DFT results

DFT-PBE predicts that the (10-10) face of Pb2SnSeTe2 (space group P-3m1) (slab thickness = 11.8 Å) has a γ_surf of 0.31 J/m2. DFT-PBE gives the (100) face of ordered Mg0.5Zn0.5F2 (space group P-42_1m) (slab thickness = 7.1 Å) a γ_surf of 0.53 J/m2. DFT-PBE gives the (100) face of LaNiAlSb (space group Pmn2_1) (slab thickness = 6.3 Å) a γ_surf of 0.85 J/m2. DFT-PBEsol gives the (11-20) face of TaMoN2 (space group P3m1) (slab thickness = 9.2 Å) a γ_surf of 1.31 J/m2. PET-OMat-S (machine-learned potential) predicts that the (11-20) surface of CuMnSe2 (space group R-3m) (3.7 Å film) has a γ_surf of 0.17 J/m2. CHGNet 0.3.0 (machine-learned potential) gives the (001) face of aluminum tantalate (AlTaO4) (space group P2/c) (slab thickness = 9.8 Å) a γ_surf of 1.06 J/m2. DFT-PBEsol predicts that the (110) face of ordered Hf0.5Zr0.5C (space group P4/mmm) (slab thickness = 9.3 Å) has a γ_surf of 1.91 J/m2. DFT-PBE gives the (10-10) face of VTaC2 (space group R-3m) (slab thickness = 5.3 Å) a γ_surf of 3.23 J/m2. DFT (LDA) predicts that the (100) face of Mo2CSi (space group Pmn2_1) (slab thickness = 7.5 Å) (remark: doubtful: it includes the strain energy of another functional's geometry) has a γ_surf of 3.10 J/m2. DFT (LDA) predicts that the (10-10) surface of RhCo2 (space group P-3m1) (11.3 Å film) (remark: doubtful: it includes the strain energy of another functional's geometry) has a γ_surf of 2.78 J/m2. DFT-PBE gives the (100) face of CoMnAs2 (space group Pmn2_1) (slab thickness = 6.9 Å) a γ_surf of 1.09 J/m2. DFT-PBEsol gives the (001) face of WMoC (space group P2_12_12) (slab thickness = 18.1 Å) a γ_surf of 3.62 J/m2. PET-OMAD-S+D3(BJ) (machine-learned potential) predicts that the (11-20) face of Al2CS (space group R3m) (slab thickness = 5.2 Å) has a γ_surf of 1.67 J/m2. DFT-PBEsol gives the (001) face of fcc ruthenium (slab thickness = 3.8 Å) (remark: doubtful: it includes the strain energy of another functional's geometry) a γ_surf of 3.34 J/m2. DFT-PBEsol gives the (111) surface of δ-TiH2 (space group Fm-3m) (15.3 Å film) (remark: doubtful: it includes the strain energy of another functional's geometry) a γ_surf of 1.58 J/m2. DFT (LDA) gives the (111) face of cubic lithium sulfide (slab thickness = 9.9 Å) (remark: doubtful: it includes the strain energy of another functional's geometry) a γ_surf of 0.45 J/m2.